First-principles data

HSE06 predicts that lutetium molybdate (Lu2Mo3O12) (space group Pbcn, No. 60) has a net magnetic moment μ of 0.0 μ_B/atom. r2SCAN gives the (0001) facet of Pr2Ir3Al (space group R-3m, No. 166) a surface energy per unit area of 1.6 J m⁻². r2SCAN predicts that YAgGe (space group P-62m, No. 189) has a compression modulus of 91 GPa. r2SCAN+U gives Ca2MnF6 (space group P4_2/mnm, No. 136) a mass per unit volume of 3.08 g/cm³ and an energy above the lowest-energy combination of other phases of 60 meV/atom. r2SCANh predicts that Nb3GaN (space group Cmcm) has a net magnetic moment μ of 0.0 μ_B/atom. r2SCAN+rVV10 predicts that the (001) facet of KHo2CuSe4 (space group Cmcm, No. 63) has a surface energy per unit area of 0.6 J m⁻². r2SCAN predicts that Sm3AlO6 (space group R-3, No. 148) (remark: 4f moments left out) has a net magnetic moment μ of 0.0 μ_B/atom. r2SCAN predicts that the (2-1-13) facet of Co4Ga3Ge (space group R3, No. 146) has a surface energy per unit area of 1.6 J m⁻². vdW-DF-cx gives PdTe2 (space group P-3m1) an energy per unit area required to peel a layer from the bulk of 48.5 meV/Å^2. r2SCAN predicts that the (321) facet of Nb2B (space group I4/mcm, No. 140) has a surface energy per unit area of 3.0 J m⁻². RPBE predicts that the (20-1) facet of Pd5S2 (space group C2/c, No. 15) (remark: perhaps lowered by a distortion) has a surface energy per unit area of 0.4 J m⁻². r2SCAN predicts that V6Si5 (space group Ibam) has a compression modulus of 178 GPa. the study of a defect in HSE06 (with r2SCAN's lattice and size correction) gives hafnium incorporated on the tantalum sublattice (Hf_Ta) in Ca2AgTaO6 (space group P2_1/m, No. 11) a HSE06 donor charge transition level below the conduction band minimum of 0.82 eV, a defect acceptor ionization energy E_A − E_V calculated with HSE06 of 0.95 eV and an ionisation energy of the defect's deepest level with respect to the nearer band edge (HSE06) of 0.82 eV. r2SCAN gives Li2SrSe2 (space group P-3m1, No. 164) an ε_∞ (r2SCAN) of 4.37. r2SCAN+rVV10 gives the (110) facet of CaIn (space group Pm-3m, No. 221) a surface energy per unit area of 0.8 J m⁻². r2SCAN, against HSE06's band edges predicts that interstitial hydrogen (H_i) in Li2Sn2Se3 (space group C2/m, No. 12) has an E_f(H_i⁺, E_F = E_VBM) of 1.37 eV.